Calculated properties

Crystal; Space group; Case; Functional; Remark; Result
Ba4Pt3Au; Pmm2; -; r²SCAN; metallic, and in good metals electrons carry most of the heat; "K/μ 2.56; longitudinal acoustic velocity 2.72 km s⁻¹; speed of sound (transverse waves) 1.38 km s⁻¹; average speed of sound 1.54 km s⁻¹; Debye temperature T_D 147 K; lower limit of lattice thermal conductivity 0.31 W/mK"
CuMnScSe3; P21/m; -; r²SCAN; -; "avg. Bader charge (Cu) 0.25 e; avg. Bader charge (Mn) 1.21 e; avg. Bader charge (Sc) 1.77 e; avg. Bader charge (Se) -1.08 e"
C8H12Cl6CuN4S2; P-1; -; r2SCAN+rVV10; -; "average QTAIM atomic volume of Cu 13.4 Å^3; average QTAIM atomic volume of C 9.1 Å^3; average QTAIM atomic volume of N 15.1 Å^3; average QTAIM atomic volume of H 4.5 Å^3; average QTAIM atomic volume of S 24.1 Å^3; average QTAIM atomic volume of Cl 31.3 Å^3"
Heusler MgNi2In; -; -; r²SCAN; -; "ratio of absorption cross-section to particle volume for a small sphere suspended in water at wavelengths of 400 to 700 nm 21 μm²/μm³; ratio of absorption cross-section to particle volume for a small sphere suspended in water at wavelengths of 700 to 1350 nm 7.8 μm²/μm³"
Zr2MnRu5B2; P4/mbm; 99Ru Mössbauer spectrum; r²SCAN; -; mean isomer shift δ with respect to metallic ruthenium -0.14 mm/s
C5H4N4O; P21/c; -; r2SCAN+rVV10; -; "hole effective mass along b 6.7 mₑ; hole effective mass perpendicular to the bc plane 7.5 mₑ; c-axis hole mass m_h,c 9.9 mₑ"
CsCrTiF6; C2; -; r2SCAN+U; -; "effective mass of electrons at an angle of 4° to the normal of the (100) plane 3.9 mₑ; m_e* (4° from [001]) 50 mₑ"
VCoIr2; P4/mmm; -; r²SCAN; -; bulk modulus 278 GPa